{"formula": "Br9Cs3Ho2", "sg": "R-3c, rhombohedral", "xc": "r2SCAN+rVV10", "n-type DOS effective mass [m0]": 3.8, "N_c at 300 K [per cm³]": 1.9e+20, "CB1–CB2 separation [eV]": 0.00, "hole mass [m0]": 2.0, "density of states effective mass of holes [m0]": 1.7, "valence-band effective DOS at 300 K [per cm³]": 5.5e+19}
{"formula": "Br5CaIn2Tl", "sg": "Cmc2_1, orthorhombic", "xc": "r2SCAN+rVV10", "average QTAIM charge of Tl [e]": 0.66, "average QTAIM charge of Ca [e]": 1.55, "average QTAIM charge of In [e]": 0.72, "average QTAIM charge of Br [e]": -0.73}
{"formula": "K2Mg(SO4)2·2H2O", "sg": "P-1, triclinic", "xc": "DFT (r2SCAN)", "n-type DOS effective mass [m0]": 0.51, "N_c at 300 K [per cm³]": 9.2e+18, "CB1–CB2 separation [eV]": 2.41, "hole mass [m0]": 7.6, "density of states effective mass of holes [m0]": 10, "valence-band effective DOS at 300 K [per cm³]": 8.4e+20}
{"formula": "zinc-blende magnesium telluride", "xc": "r2SCAN+rVV10", "calculated derivative of the smallest direct gap with respect to ln V [eV]": -4.84, "bulk modulus under hydrostatic loading [GPa]": 38.6}
{"formula": "Ca3PdGa3Si2", "sg": "P-62m", "xc": "DFT (r2SCAN)", "G-modulus [GPa]": 48.9, "Young's modulus E [GPa]": 119, "Poisson's ratio": 0.22, "ρ [g cm⁻³]": 4.58, "bulk modulus under hydrostatic loading [GPa]": 70.1, "Ranganathan–Ostoja-Starzewski anisotropy index": 0.27}
{"formula": "BiC2SnZr4", "sg": "P-6m2, hexagonal", "xc": "DFT (r2SCAN)", "per-atom electron population of the occupied Zr(4d) states": 3.0, "zirconium 4d band centre (filled states only, Fermi level at zero) [eV]": -2.85, "per-atom electron population of the occupied Sn(5s) states": 1.5, "tin 5s band centre (filled states only, Fermi level at zero) [eV]": -7.58, "per-atom electron population of the occupied Sn(5p) states": 2.8, "tin 5p band centre (filled states only, Fermi level at zero) [eV]": -2.85}
{"formula": "iron(III) selenate", "sg": "P2_1/c, monoclinic", "xc": "r2SCAN+U", "nearest-neighbour bond length d(Se–O) [angstrom]": 1.63, "nearest-neighbour bond length d(Fe–O) [angstrom]": 1.97}
{"formula": "CdSbTl", "sg": "Pnma, orthorhombic", "xc": "r2SCAN+rVV10", "real part ε_1 of the complex permittivity for 633 nm light": 22, "imaginary part of the dielectric constant at a wavelength of 633 nm": 29}